Calculated properties

When the Langmuir–Hinshelwood step HCOOH* + O* → HCOO* + OH* on the (110) surface of Mo precovered with 10.7 O per nm² (1.12 nm² cell) is calculated with harmonic transition-state theory on r2SCAN+rVV10//rev-vdW-DF2 (remark: the same calculation in rev-vdW-DF2 missed its lab check on clean surfaces' barriers; the layer has a lower arrangement that the search missed), the log10 k_b (s⁻¹ per site, unit coverages) at 300 °C is 5.7.

We ran DFT-HSE06 on substitutional Cl at the O site in a-InGaZnO with In:Ga:Zn = 2:2:1 (mean over sites, Fermi level at the conduction band minimum, against ½Cl2 and ½O2) (remark: a learned potential made the glass; not checked against measurements) and found that its formation energy at charge +1 is 2.00 eV.